Simulation summary

HSE gives near-interfacial V_O defect with one N atom added, a-Al2O3 on a-InGaZn4O7 (1.9 Å into the a-Al2O3 from interface 1) (remark: one site in one model; this method missed its lab check) a transition level above valence band of amorphous InGaZn4O7 (0/-1) of 1.90 eV.

r²SCAN gives near-interfacial O_i defect in an a-HfO2/a-InGaZn4O7 stack (7.1 Å inside amorphous InGaZn4O7 from interface 1, coordinated by 1 In, 1 O and 1 Zn in the 0 charge state and by 1 Ga, 1 In and 1 Zn in the -2 state) (remark: one site in one model; a metastable level in HSE06; the glass itself may hold the carrier; the defect moves or rebonds away from this site; the same calculation in HSE06 missed its lab check) a transition level above valence band of amorphous InGaZn4O7 (0/-1) of 0.90 eV.